DFT results

formula  case  method  remark  0 K thermochemical limit for the reaction [eV]
BH₂(PH₃)⁻/BH₃(PH₃) DEA channel (gas phase, H atom loss with anion rearrangement)  -  B2GP-PLYP-D3(BJ)//ωB97X-D3(BJ)  not checked against measurements  1.03
the gas-phase dissociative ionization e⁻ + Ir(hfac)(CO) → Ir(hfac)⁺ + CO + 2 e⁻  hfac: hexafluoroacetylacetonato  PBE0-D3(BJ)//ωB97X-D3(BJ)  not checked against measurements  11.00
dissociative electron attachment to gas-phase AsFBr₂ yielding AsBr₂⁻ + F  -  B2GP-PLYP-D3(BJ)//ωB97X-D3(BJ)  not checked against measurements; a ground state's spin is unsure  2.53
electron-attachment-induced cleavage of vapor-phase RuH(PF₃)₄ into neutral Ru(PF₃)₄ and the atomic hydrogen anion  -  PBE0-D3(BJ)//ωB97X-D3(BJ)  not checked against measurements  2.15
electron-attachment-induced cleavage of vapor-phase RuO₂Cl₂ into neutral RuO₂Cl and the atomic chlorine anion  -  PBE0-D3(BJ)//ωB97X-D3(BJ)  not checked against measurements  -1.16
electron-impact ion-pair formation from gas-phase IrI₃ giving IrI₂⁺ and I⁻  -  PBE0-D3(BJ)//ωB97X-D3(BJ)  not checked against measurements; a ground state's spin is unsure  7.46
electron-impact ion-pair formation from gas-phase RhFCl₂ giving RhCl₂⁺ and F⁻  -  CCSD(T)//ωB97X-D3(BJ)  not checked against measurements; a ground state's spin is unsure  9.68
gas-phase dissociative electron attachment e⁻ + SnMe2Et → SnMe2⁻ + C2H5  -  PBE0-D3(BJ)//ωB97X-D3(BJ)  not checked against measurements  0.70
electron-impact ion-pair formation from gas-phase BBr₂I giving BBrI⁺ and Br⁻  -  CCSD(T)//ωB97X-D3(BJ)  not checked against measurements  7.82
gas-phase dissociative ionization e⁻ + SbH2Et → SbHEt + H⁺ + 2 e⁻  -  ωB97M-V//ωB97X-D3(BJ)  not checked against measurements  16.26
gas-phase ion-pair formation e⁻ + Ru(CO)2(CNMe) → Ru(CO)(CNMe)⁻ + CO⁺ + e⁻  CNMe: methyl isocyanide  ωB97M-V//ωB97X-D3(BJ)  not checked against measurements; unsure, as CCSD(T) disagrees  15.23
gas-phase dissociative electron attachment e⁻ + Te(tBu) → Te⁻ + tBu  -  CCSD(T)//ωB97X-D3(BJ)  not checked against measurements  0.13
gas-phase dissociative electron attachment e⁻ + SiH2Ph → SiHPh + H⁻  -  r²SCAN-D4//ωB97X-D3(BJ)  not checked against measurements  2.37
O⁺ fragment ion production via e⁻ + WO(NH₂) → W(NH₂) + O⁺ + 2e⁻ in the gas phase  -  PBE0-D3(BJ)//ωB97X-D3(BJ)  not checked against measurements; a ground state's spin is unsure  21.26
the gas-phase dissociative electron attachment e⁻ + RuOBr3 → RuBr3⁻ + O  -  ωB97M-V//ωB97X-D3(BJ)  not checked against measurements; unsure, as CCSD(T) disagrees  0.03
gas-phase reaction e + YH₂(NH₂) → NH₂⁺ + YH₂ + 2e  -  r²SCAN-D4//ωB97X-D3(BJ)  not checked against measurements  15.26
gas-phase dissociative electron attachment e⁻ + TeMeCl → TeCl + CH3⁻  -  ωB97M-V//ωB97X-D3(BJ)  not checked against measurements  2.16
the gas-phase dissociative electron attachment e⁻ + TiCl(OH)3 → TiCl(OH)2⁻ + OH  -  ωB97M-V//ωB97X-D3(BJ)  not checked against measurements; unsure, as CCSD(T) disagrees; a ground state's spin is unsure  3.60
the gas-phase dissociative ionization e⁻ + TiCpBr2 → TiCpBr⁺ + Br + 2 e⁻  -  ωB97M-V//ωB97X-D3(BJ)  not checked against measurements  10.44
dissociative electron attachment to gas-phase MoOClBr yielding MoOBr⁻ + Cl  -  r²SCAN-D4//ωB97X-D3(BJ)  not checked against measurements; a ground state's spin is unsure  3.16
gas-phase dissociative ionization e⁻ + ZrMe4 → ZrMe3 + CH3⁺ + 2 e⁻  -  PBE0-D3(BJ)//ωB97X-D3(BJ)  not checked against measurements  13.11
electron-attachment-induced cleavage of vapor-phase TaF₄(NH₂) into neutral TaF₃(NH₂) and the atomic fluorine anion  -  PBE0-D3(BJ)//ωB97X-D3(BJ)  not checked against measurements  2.88
gas-phase dissociative electron attachment e⁻ + HfMe(NMe2) → HfMe⁻ + NMe2  -  PBE0-D3(BJ)//ωB97X-D3(BJ)  not checked against measurements; the spin-orbit correction may lower a closed shell slightly too much  3.68
the gas-phase dissociative ionization e⁻ + HfCpF → HfF + Cp⁺ + 2 e⁻  -  ωB97M-V//ωB97X-D3(BJ)  not checked against measurements; spin-contaminated  12.58